Computed values

Formula  Symmetry  Case  Theory  Result
tetragonal WReO6  No. 127  vanadium substitutional on W, substitution level 1/4  DFT-PBEsol  lattice constant a 5.335 Å; lattice constant c 7.535 Å; mean distance from the doped site to its 6 nearest neighbours 1.885 Å; change in volume per atom -0.611 %
α-gallium sesquioxide  -  Sn substitutional on Ga, substitution level 1/16  DFT-PBEsol  lattice constant a 5.061 Å; lattice constant c 13.58 Å; mean distance from the doped site to its 6 nearest neighbours 2.098 Å; change in volume per atom 3.158 %
InAlP2  P3m1  Mg substituting for Al (site 1 of 2), 1 in 8  DFT-PBE  lattice constant a 4.046 Å; lattice constant c 13.38 Å; mean distance from the doped site to its 4 nearest neighbours 2.529 Å; change in volume per atom 0.766 %
rhombohedral CdZnSeTe  No. 160  -  DFT-PBE  lattice constant a 4.379 Å; lattice constant c 21.41 Å